DFT results

According to HSE06 on r²SCAN geometries, an O atom (bonded to 2 In and 2 Zn at 2.02 to 2.32 Å) in a-InGaZnO4 at a low density of 5.53 g/cm³ (defect-free, quenched sample 7) (remark: such values missed their lab check; a learned potential made the glass) has a quadrupole coupling C_Q of ¹⁷O of -2.96 MHz.